Simulation summary

compound & space group & system & method & remark & ionization energy [eV] \\
\hline
orthorhombic BeSiN2 & Pna21 & (110) surface & r2SCAN & - & 5.50 \\
monoclinic Bi$_3$Ca$_2$Ba$_2$ & #12 & (10-1) slab & r²SCAN+rVV10 & - & 3.38 \\
trigonal AlGeP & #156 & (11-20) slab & r²SCAN+rVV10 & - & 5.25 \\
full-Heusler BiTlLi$_2$ & - & (111) slab & r²SCAN+rVV10 & - & 3.65 \\
tetragonal ScCuBa$_2$O$_4$ & #123 & (101) slab & r2SCAN & - & 3.11 \\
monoclinic Al$_4$CdO$_7$ & #15 & (100) slab & r2SCAN & - & 6.63 \\
tetragonal Ag$_3$SbS$_4$ & #121 & (001) slab & r2SCAN & - & 5.63 \\
orthorhombic PbIBr & #62 & (101) slab & r²SCAN+rVV10 & - & 6.42 \\
ErSeI & Pmmn & (001) surface & r²SCAN+D4 & 4f levels left out & 6.54 \\
Ba3InAs3 & Pnma & (100) surface & r2SCAN & - & 2.79 \\
double perovskite MoNiBa$_2$O$_6$ & - & (110) slab & r²SCAN+U+rVV10 & - & 5.74 \\
orthorhombic AlS$_2$H & #36 & (010) slab & r²SCAN+rVV10 & - & 5.66 \\
Li4Sn3S8 & R-3m & (0001) surface & r2SCAN & - & 4.81 \\
orthorhombic TiAlLiO$_4$ & #74 & (110) slab & r2SCAN & - & 6.48 \\
hexagonal BiBa$_3$N & #194 & (10-10) slab & r2SCAN & - & 3.24 \\
monoclinic TlHP$_2$O$_7$ & #14 & (001) slab & r²SCAN+rVV10 & - & 8.12 \\
triclinic NbTiSbO$_6$ & #2 & (001) slab & r2SCAN & - & 6.16 \\
schafarzikite-type NiSb$_2$O$_4$ & - & (110) slab & r²SCAN+U+rVV10 & - & 6.16 \\
Cs3AgSe2 & R-3c & (11-20) surface & r²SCAN+rVV10 & - & 2.85 \\
monoclinic ZnCa$_5$O$_6$ & #12 & (101) slab & r²SCAN+rVV10 & - & 4.08 \\
rhombohedral La$_2$OSeF$_2$ & #166 & (10-14) slab & r2SCAN & - & 5.20 \\
monoclinic BiAgCl$_4$ & #13 & (100) slab & r2SCAN & - & 7.20 \\
orthorhombic SnGeO$_4$ & #65 & (010) slab & r2SCAN & - & 7.61 \\
monoclinic SnHgS$_3$ & #11 & (001) slab & r²SCAN+rVV10 & - & 6.03 \\
cryolite-type CuNa$_3$F$_6$ & - & (10-2) slab & r²SCAN+U+rVV10 & - & 7.52 \\
triclinic SnSr$_4$N$_4$ & #2 & (-113) slab & r2SCAN & - & 2.58 \\
orthorhombic FeLaO$_3$ & #62 & (100) slab & r2SCAN & - & 5.20 \\
VO(AsO4) & P21/c & (010) surface & r2SCAN & - & 8.51 \\
orthoenstatite MgSiO$_3$ & - & (021) slab & r2SCAN & - & 7.30 \\
Mg3ZnTe4 & Pmn21 & (010) surface & r2SCAN & - & 5.98 \\
orthorhombic ScTbS$_3$ & #62 & (121) slab & r2SCAN & 4f levels left out & 6.18 \\
cubic Ni$_3$Zn$_2$SbO$_8$ & #212 & (100) slab & r2SCAN & - & 5.23 \\